r2SCAN gives an O atom (bonded to 1 In and 2 Ga; 3.46 Å from the defect) at an O vacancy (charge +2; the missing O was bonded to 2 In and 2 Zn; nearest metals In at 2.0 Å, Zn at 2.2 Å, Zn at 2.3 Å, Ga at 3.4 Å and Ga at 3.8 Å) in amorphous InGaZnO4 of low density (5.24 g/cm³) (remark: not checked against measurements; a learned potential made the glass; includes a lasting rearrangement of the glass; without the cell's charged background, about 0.2 eV higher per unit of positive charge; with the core hole its sign may differ) an O 1s binding energy shift without final-state effects, relative to the O average in the defect-free film of 0.03 eV and an O 1s binding energy shift in the initial-state approximation, relative to the same atom without the defect of 0.01 eV.